Simulation summary

1. barium iodate (Ba(IO3)2) [Cm]: HSE06 computed minimum direct band gap 4.50 eV